{"formula": "Bi3O2Se3", "sg": "I4/mmm", "case": "interstitial Mn", "xc": "the study of a defect (r²SCAN+rVV10, against HSE06's band edges)", "defect's formation energy in mid-gap, under the growth that favours it [eV]": 2.70, "interstitial's formation energy in mid-gap, from its element [eV]": -0.25}
{"formula": "ordered Sb2Se1.5S1.5", "sg": "Pmc2_1", "case": "Zn_i defect", "xc": "the study of a defect (r²SCAN+rVV10, against HSE06's band edges)", "defect's formation energy in mid-gap, under the growth that favours it [eV]": 0.86, "interstitial's formation energy in mid-gap, from its element [eV]": -0.55}
{"formula": "ilmenite-type ZnGeO3", "sg": "R-3", "case": "interstitial Br", "xc": "the study of a defect (r²SCAN, against HSE06's band edges)", "defect's formation energy in mid-gap, under the growth that favours it [eV]": 7.28, "interstitial's formation energy in mid-gap, from its element [eV]": 6.20}
{"formula": "Bi2MgTe4", "sg": "R-3m", "case": "Pb_Bi defect", "xc": "the study of a defect (r²SCAN+rVV10, against HSE06's band edges)", "defect's formation energy in mid-gap, under the growth that favours it [eV]": -0.03}
{"formula": "Ba3Mo2O9", "sg": "R-3c", "case": "Li_i defect", "xc": "the study of a defect (r²SCAN, against HSE06's band edges, with one trapped carrier's self-interaction removed)", "defect's formation energy in mid-gap, under the growth that favours it [eV]": 0.22, "interstitial's formation energy in mid-gap, from its element [eV]": -1.53}
{"formula": "Mg2Ti3O8", "sg": "P6_3mc", "case": "Ag_i defect", "xc": "the study of a defect (r²SCAN, against HSE06's band edges)", "defect's formation energy in mid-gap, under the growth that favours it [eV]": 1.89, "interstitial's formation energy in mid-gap, from its element [eV]": 1.89}
{"formula": "ZnAlPS", "sg": "R3m", "case": "Cu_Zn defect", "xc": "the study of a defect (r²SCAN, against HSE06's band edges, with one trapped carrier's self-interaction removed)", "defect's formation energy in mid-gap, under the growth that favours it [eV]": 0.39}
{"formula": "Ag2HgSnTeS3", "sg": "Cm", "case": "Zn_i defect", "xc": "the study of a defect (r²SCAN+rVV10, against HSE06's band edges)", "defect's formation energy in mid-gap, under the growth that favours it [eV]": 1.25, "interstitial's formation energy in mid-gap, from its element [eV]": -0.29}